- α-cristobalite SiO2(101) with 4.9 Cl per nm², etch step (*O)SiCl3 + HCl(g) + H2O(g) → *OH + H2O(g) + SiCl4(g) (HCl breaking the last Si-O back bond, with H2O as the proton's relay; once the site has reacted with 2 HCl), 1.63 nm² cell: transition-state theory on HSE06-D3(BJ)//r2SCAN+rVV10 (remark: r2SCAN+rVV10 missed its lab check on barriers) log10 of the elementary-step rate constant in s⁻¹ from the adsorbed state at T = 25 °C -17.4, log10 of the elementary-step rate constant in s⁻¹ from the adsorbed state at T = 250 °C -5.4, log10 of the elementary-step rate constant in s⁻¹ from the adsorbed state at T = 600 °C 0.9